DFT results

According to MACE-MPA-0+D3(BJ) (machine-learned potential), Zn₃PCl₂I [No. 6] has a shear modulus (VRH average) of 14.40 GPa, an E_VRH of 37.57 GPa, a Voigt-Reuss-Hill Poisson ratio ν_VRH of 0.305, a longitudinal acoustic velocity (polycrystalline average) of 3.605 km/s, a v_t (polycrystal) of 1.910 km/s and a Debye temperature (elastic) of 215.8 K.

According to PET-OMat-S (machine-learned potential), AgGePSe [R3m] has a shear modulus (VRH average) of 17.28 GPa, an E_VRH of 46.89 GPa, an elastic constant C11 of 65.68 GPa, an elastic constant C12 of 37.62 GPa, an elastic constant C13 of 47.67 GPa and an elastic constant C33 of 119.8 GPa.

At the GGA-PBEsol level, zircon-type CaCrO₄ (under an applied pressure of 2.5 GPa) shows a shear modulus (VRH average) of 29.52 GPa, an E_VRH of 80.03 GPa, an elastic constant C11 of 172.4 GPa, an elastic constant C12 of 32.40 GPa and an elastic constant C13 of 55.58 GPa.

At the PET-OMAD-S+D3(BJ) (machine-learned potential) level, ordered Cd₀.₂₅Hg₀.₂₅Zn₀.₅S [No. 156] shows a shear modulus (VRH average) of 21.17 GPa, an E_VRH of 57.71 GPa, an elastic constant C11 of 93.56 GPa, an elastic constant C12 of 54.39 GPa, an elastic constant C13 of 52.58 GPa and an elastic constant C33 of 132.9 GPa.

According to GGA-PBEsol, K2HfWO6 [Fm-3m] has a shear modulus (VRH average) of 115.2 GPa, an E_VRH of 286.1 GPa, a Voigt-Reuss-Hill Poisson ratio ν_VRH of 0.241, a longitudinal acoustic velocity (polycrystalline average) of 6.987 km/s and a v_t (polycrystal) of 4.079 km/s.

According to GGA-PBEsol, Ag₂LuBiTe₄ [No. 10] has a shear modulus (VRH average) of 20.24 GPa, an E_VRH of 54.50 GPa, a highest Γ-point phonon frequency of the simulation cell of 128.5 1/cm, a Voigt-Reuss-Hill Poisson ratio ν_VRH of 0.346, a longitudinal acoustic velocity (polycrystalline average) of 3.210 km/s and a v_t (polycrystal) of 1.557 km/s.

According to PET-MAD-S 1.6+D3(BJ) (machine-learned potential), LiNbRhGa [No. 216] has a shear modulus (VRH average) of 66.55 GPa, an E_VRH of 175.4 GPa, an elastic constant C11 of 202.9 GPa, an elastic constant C12 of 138.9 GPa, an elastic constant C44 of 108.2 GPa and a Voigt-Reuss-Hill Poisson ratio ν_VRH of 0.318.

At the PET-OMAD-S (machine-learned potential) level, ordered Hf₀.₂₅Zr₀.₇₅ [No. 25] shows a shear modulus (VRH average) of 34.15 GPa, an E_VRH of 91.07 GPa, a Voigt-Reuss-Hill Poisson ratio ν_VRH of 0.334, a longitudinal acoustic velocity (polycrystalline average) of 4.027 km/s, a v_t (polycrystal) of 2.012 km/s and a Debye temperature (elastic) of 238.9 K.

At the GGA-PBEsol level, K2HgBr2Cl2 [C2/m] shows a shear modulus (VRH average) of 7.58 GPa, an E_VRH of 20.18 GPa, a highest Γ-point phonon frequency of the simulation cell of 249.2 1/cm, a Voigt-Reuss-Hill Poisson ratio ν_VRH of 0.330, a longitudinal acoustic velocity (polycrystalline average) of 2.759 km/s and a v_t (polycrystal) of 1.389 km/s.

According to GGA-PBEsol, Hg₂Ga₂O₅ [No. 160] has a shear modulus (VRH average) of 21.68 GPa, an E_VRH of 61.88 GPa, an elastic constant C11 of 160.1 GPa, an elastic constant C12 of 131.6 GPa, an elastic constant C13 of 105.5 GPa and an elastic constant C33 of 287.9 GPa.

According to PET-OMat-S (machine-learned potential), SrAl₂Ge₂O₈ [No. 147] has a shear modulus (VRH average) of 34.78 GPa, an E_VRH of 91.23 GPa, an elastic constant C11 of 148.5 GPa, an elastic constant C12 of 70.55 GPa, an elastic constant C13 of 45.54 GPa and an elastic constant C33 of 117.9 GPa.

At the SevenNet-l3i5 (machine-learned potential) level, ordered CdS₀.₂₅Te₀.₆₂₅Se₀.₁₂₅ [No. 1] shows a shear modulus (VRH average) of 12.55 GPa, an E_VRH of 33.94 GPa, a highest Γ-point phonon frequency of the simulation cell of 238.5 1/cm, an alloy formation enthalpy from the Pmn21 parent compounds Cd₄SSe₃ and Cd₄STe₃ of 3.809 meV atom⁻¹, a Voigt-Reuss-Hill Poisson ratio ν_VRH of 0.352 and a longitudinal acoustic velocity (polycrystalline average) of 3.219 km/s.

At the DFT-LDA level, Pb3CdSTe3 [R3m] shows a shear modulus (VRH average) of 23.64 GPa, an E_VRH of 62.09 GPa, an elastic constant C11 of 88.19 GPa, an elastic constant C12 of 38.46 GPa and an elastic constant C13 of 42.82 GPa.

According to SevenNet-0 (machine-learned potential), Zr4TiMoN6 [P3m1] has a shear modulus (VRH average) of 70.70 GPa, an E_VRH of 193.2 GPa, an elastic constant C11 of 324.3 GPa, an elastic constant C12 of 195.6 GPa, an elastic constant C13 of 202.2 GPa and an elastic constant C33 of 313.3 GPa.

According to MACE-MPA-0 (machine-learned potential), SrHgC2O6 [R-3] has a shear modulus (VRH average) of 11.00 GPa, an E_VRH of 31.37 GPa, an elastic constant C11 of 102.9 GPa, an elastic constant C12 of 85.38 GPa, an elastic constant C13 of 55.86 GPa and an elastic constant C33 of 71.83 GPa.

At the MACE-MPA-0 (machine-learned potential) level, Ba₂RuSnO₆ [No. 123] shows a shear modulus (VRH average) of 74.05 GPa, an E_VRH of 189.2 GPa, an elastic constant C11 of 231.5 GPa, an elastic constant C12 of 99.18 GPa, an elastic constant C13 of 95.97 GPa and an elastic constant C33 of 231.4 GPa.

According to SevenNet-0+D3(BJ) (machine-learned potential), ordered WSe₀.₅STe₀.₅ [No. 1] has a shear modulus (VRH average) of 15.51 GPa, an E_VRH of 42.18 GPa, a highest Γ-point phonon frequency of the simulation cell of 397.1 1/cm, an alloy formation enthalpy from the Cm parent compounds W₂S₃Te and W₂Se₃Te of 1.403 meV atom⁻¹ and a Voigt-Reuss-Hill Poisson ratio ν_VRH of 0.360.

According to PET-OMAD-S+D3(BJ) (machine-learned potential), CuGaBr₄ [No. 82] has a shear modulus (VRH average) of 10.30 GPa, an E_VRH of 26.22 GPa, an elastic constant C11 of 25.66 GPa, an elastic constant C12 of 12.78 GPa, an elastic constant C13 of 16.81 GPa and an elastic constant C33 of 31.56 GPa.

According to GGA-PBEsol, zinc-blende MgSe [F-43m] (at 1 GPa) has a shear modulus (VRH average) of 14.51 GPa, an E_VRH of 39.83 GPa, an elastic constant C11 of 62.53 GPa, an elastic constant C12 of 47.01 GPa and an elastic constant C44 of 22.02 GPa.

At the GGA-PBEsol level, Ta5MoN6 [P-6] shows a shear modulus (VRH average) of 166.3 GPa, an E_VRH of 426.3 GPa, an elastic constant C11 of 512.1 GPa, an elastic constant C12 of 244.0 GPa, an elastic constant C13 of 189.5 GPa and an elastic constant C33 of 659.5 GPa.

According to GAM, NaAlH₄ [No. 63] has a shear modulus (VRH average) of 7.04 GPa, an E_VRH of 17.93 GPa, a Voigt-Reuss-Hill Poisson ratio ν_VRH of 0.274, a longitudinal acoustic velocity (polycrystalline average) of 4.643 km/s and a v_t (polycrystal) of 2.589 km/s.

At the PET-OMAD-S+D3(BJ) (machine-learned potential) level, InGa₃Al₂P₆ [No. 25] shows a shear modulus (VRH average) of 40.01 GPa, an E_VRH of 103.3 GPa, a Voigt-Reuss-Hill Poisson ratio ν_VRH of 0.291, an empirically estimated Vickers hardness of 6.041 GPa, a longitudinal acoustic velocity (polycrystalline average) of 5.969 km/s and a v_t (polycrystal) of 3.241 km/s.

At the GGA-PBEsol level, Ca2HgF6 [Immm] shows a shear modulus (VRH average) of 32.17 GPa, an E_VRH of 86.30 GPa, a Voigt-Reuss-Hill Poisson ratio ν_VRH of 0.342, a longitudinal acoustic velocity (polycrystalline average) of 4.999 km/s and a v_t (polycrystal) of 2.452 km/s.

At the SevenNet-l3i5 (machine-learned potential) level, Pb₂HgSn₃S₆ [No. 12] shows a shear modulus (VRH average) of 11.52 GPa, an E_VRH of 29.24 GPa, a Voigt-Reuss-Hill Poisson ratio ν_VRH of 0.269, a longitudinal acoustic velocity (polycrystalline average) of 2.469 km/s, a v_t (polycrystal) of 1.389 km/s and a Debye temperature (elastic) of 153.4 K.